DFT results

Crystal	Space group	Case	Functional	Result
chromium tantalate (CrTaO4)	Cmmm	(001) in-plane biaxial strain of -2%	MACE-MPA-0 (machine-learned potential)	E(ε) − E(0) 11.05 meV per atom; mean biaxial stress (tension positive) -8.060 GPa
HgZnTe2	R3m	+2.4% biaxial strain in the (0001) plane	PET-MAD-S 1.6 (machine-learned potential)	E(ε) − E(0) 8.404 meV per atom; mean biaxial stress (tension positive) 1.742 GPa
Ga3Ta	I4/mmm	ε_biax = +2% in the (001) plane, all other strains zero	PET-OMAD-S (machine-learned potential)	E(ε) − E(0) 11.56 meV per atom; mean biaxial stress (tension positive) 5.616 GPa
Ta3VN4O4	Cm	-1.5% uniaxial strain along [010]	SevenNet-l3i5+D3(BJ) (machine-learned potential)	E(ε) − E(0) 2.293 meV per atom; σ_uniaxial (tensile > 0) -3.646 GPa
Au2Pb	Fd-3m	(001) in-plane biaxial strain of +1%	EAM (force field)	E(ε) − E(0) 1.166 meV per atom; mean biaxial stress (tension positive) 0.876 GPa
CdS8Zn7	P3m1	[0001], [1-100] shear strain component = +1.8%	PET-OMAD-S+D3(BJ) (machine-learned potential)	E(ε) − E(0) 0.495 meV per atom; shear stress σ_s 0.458 GPa
O8PbRu3	Cmmm	(001) in-plane biaxial strain of -0.5%	SevenNet-0 (machine-learned potential)	E(ε) − E(0) 0.361 meV per atom; mean biaxial stress (tension positive) -1.009 GPa
SSeZn2	P3m1	(0001) in-plane biaxial strain of +1%	Stillinger-Weber (force field)	E(ε) − E(0) 1.757 meV per atom; mean biaxial stress (tension positive) 1.308 GPa
NaI	Fm-3m	+2.4% biaxial strain in the (001) plane	GGA-PBEsol	E(ε) − E(0) 3.391 meV per atom; mean biaxial stress (tension positive) 0.837 GPa
Co7Pd3	P3m1	uniaxial strain ε = -0.5% along [1-100]	MEAM (force field)	E(ε) − E(0) 0.218 meV per atom; σ_uniaxial (tensile > 0) -1.130 GPa
GeIr2Pt2Si3	Pm	ε_biax = +2% in the (001) plane, all other strains zero	PET-OMat-S (machine-learned potential)	E(ε) − E(0) 14.84 meV per atom; mean biaxial stress (tension positive) 7.397 GPa
Fe3Mn2Ni3Pt4	Amm2	uniaxial strain ε = +3% along [001]	MACE-MPA-0 (machine-learned potential)	E(ε) − E(0) 7.731 meV per atom; σ_uniaxial (tensile > 0) 5.800 GPa
MgO2Zn	R3m	(10-10) in-plane biaxial strain of +1%	PET-MAD-S 1.6 (machine-learned potential)	E(ε) − E(0) 1.412 meV per atom; mean biaxial stress (tension positive) 1.938 GPa
L12 Pd3Sn	Pm-3m	uniaxially strained by +1% along [111], zero transverse strain	MACE-MPA-0+D3(BJ) (machine-learned potential)	E(ε) − E(0) 1.326 meV per atom; σ_uniaxial (tensile > 0) 2.599 GPa
SnO	-	sheet, +1% uniaxial strain along a shortest lattice vector, other dimensions held	GGA-PBEsol	E(ε) − E(0) 0.227 meV per atom; in-plane uniaxial stress (+ tensile, − compressive) 0.333 N/m
Fe8Ni3Pt	P-3m1	uniaxial strain ε = -0.75% along [0001]	MACE-MPA-0 (machine-learned potential)	E(ε) − E(0) 0.460 meV per atom; σ_uniaxial (tensile > 0) -1.625 GPa
Hg2S3TeZn2	P3m1	[1-100], [0001] shear strain component = +4.5%	PET-OMAD-S (machine-learned potential)	E(ε) − E(0) 2.692 meV per atom; shear stress σ_s 0.775 GPa
magnesium germanium nitride (MgGeN2)	R-3m	(0001) in-plane biaxial strain of +1%	MACE-MPA-0+D3(BJ) (machine-learned potential)	E(ε) − E(0) 3.143 meV per atom; mean biaxial stress (tension positive) 5.113 GPa
YSc2InN4	I4/mmm	-1.5% uniaxial strain along [110]	GGA-PBE	E(ε) − E(0) 2.735 meV per atom; σ_uniaxial (tensile > 0) -4.479 GPa
zinc-blende GaN	F-43m	+1.2% biaxial strain in the (001) plane	CHGNet 0.3.0 (machine-learned potential)	E(ε) − E(0) 1.902 meV per atom; mean biaxial stress (tension positive) 1.851 GPa
SiO2	P6422	-2.4% biaxial strain in the (0001) plane, other dimensions held	non-SCC DFTB (tight binding)	E(ε) − E(0) 14.34 meV per atom; mean biaxial stress (tension positive) -7.593 GPa
wurtzite zinc oxide	-	(11-20) in-plane biaxial strain of -3%	PET-OMAD-S (machine-learned potential)	E(ε) − E(0) 11.14 meV per atom; mean biaxial stress (tension positive) -4.807 GPa
CdGeO7SiSn	P1	uniaxial strain ε = +2.4% along [010]	PET-OMAD-S (machine-learned potential)	E(ε) − E(0) 2.787 meV per atom; σ_uniaxial (tensile > 0) 3.029 GPa
SnSiGe2	R3m	+1.6% biaxial strain in the (0001) plane	MACE-MPA-0 (machine-learned potential)	E(ε) − E(0) 4.234 meV per atom; mean biaxial stress (tension positive) 1.637 GPa